Computed values

formula	theory	remark	result
Si migration along the Si⁰–Si²⁺–O path at the Si(001)/SiO2 interface (model A, entry 32, Si–Si = 2.36 Å, ∠Si–O–Si = 142°)	HSE	-	E_f (relative to the atom in c-Si) 3.25 eV; energy difference for the hop (final minus initial) 0.08 eV; migration barrier 1.28 eV
Σ27(552) grain boundary in Mo with substitutional S at the tight site	r²SCAN (VASP, on a learned potential's structure, coarse mesh)	-	E_seg per defect -2.62 eV
O2 on the clean (0001) surface of ruthenium	BEEF-vdW (VASP, free layers: 2, k points: 12, layers: 4)	-	O2 dissociation barrier 0.00 eV; energy change on dissociative chemisorption of O2 -5.15 eV; work function of the surface without the incoming O2 5.20 eV
H migration along the O–Si⁴⁺–O path at a thick Si(001)/SiO2 interface (model D, around site 16, Si–O–Si angles 131° and 139°)	r²SCAN (VASP, relaxed, arrangements: 3)	-	energy difference for the hop (final minus initial) 0.610 eV
(10-14) GB in Ru with S inserted in interstice 1	PET-MAD (a learned potential)	-	E_seg per defect -1.72 eV; grain boundary energy (GBE) 0.55 J/m²; excess volume 0.551 angstrom
Σ11 (332) coincidence site lattice (CSL) boundary in Mo	LDA (CP2K, unrelaxed, basis: double-ζ polarised, grid ry: 600, mesh ang: 24, reach ang: 12, transmission mesh ang: 130)	-	specific grain boundary resistance 0.892 fΩ m²
O_ads on Cu(111) (O2 dose 30 L, dosing temperature 400 K)	kinetic Monte Carlo on r²SCAN (VASP)	-	oxygen coverage θO 0.17 ML
oxygen on a monolayer of Pd on Pt(111) at +2.2% strain	the mean of r²SCAN and BEEF-vdW	-	E_ads(O) from 1/2 to 1 ML 0.31 eV; energy change on swapping the surface and subsurface layers under oxygen 0.022 eV per atom
oxygen on Co(0001), after 30 L of O2 at 200 K	kinetic Monte Carlo on the mean of r²SCAN and BEEF-vdW	a bulk oxide is more stable	oxygen coverage θO 0.36 ML
As-doped a-Co0.50Si0.50/Si contact (sample 1, dopant on Si site 2 in the film, coordination 4 Co + 2 Si)	r²SCAN	-	volume expansion caused by the dopant 3.44 Å³; residual energy E_res after removing the dopant 0.034 eV; magnitude of the volume change remaining once the dopant is removed 0.14 Å³
Si²⁺–O–Si⁴⁺ migration pathway for S across bridge #29 (171° angle at O) at the model A Si(001)–SiO2 interface	HSE06 (CP2K, on relaxed structures)	-	E_f (relative to the atom in c-Si) 1.39 eV; migration barrier 0.66 eV
sample 11 of the contact of amorphous Ti0.50Si0.50 on silicon with Si replaced by Sn at plane 3, site 1 (4 Si neighbours)	r²SCAN	-	volume expansion caused by the dopant 7.40 Å³; residual energy E_res after removing the dopant -6e-05 eV; magnitude of the volume change remaining once the dopant is removed 0.084 Å³
Al substituting for Ge in plane 2 at the interface of amorphous Ti0.33(Si,Ge)0.67 on Si0.5Ge0.5 (site 4, with 1 Ti, 3 Ge and 1 Si neighbors, sample 4)	r²SCAN (VASP, relaxed, k points: 4)	-	E_seg relative to the bulk -0.89 eV; electron barrier height shift 0.280 eV; volume expansion caused by the dopant -0.154 Å³
O_ads on Ta(110) (O2 dose 30 L, dosing temperature 400 K)	BEEF-vdW (VASP)	-	differential adsorption energy of atomic oxygen at the coverage reached -3.61 eV; integral adsorption energy per O atom -4.33 eV
Co Σ3(111) with N_Co at the tight GB site (4× cell)	r²SCAN (VASP, cutoff ev: 450, mesh ang: 32)	-	E_seg per defect 0.83 eV; grain boundary energy (GBE) 0.78 J/m²
oxygen on Ir(111)	HSE06 (our DFT code, free layers: 2, layers: 4, spin orbit: False)	-	energy of adsorption of oxygen at 1/4 ML surface coverage -1.89 eV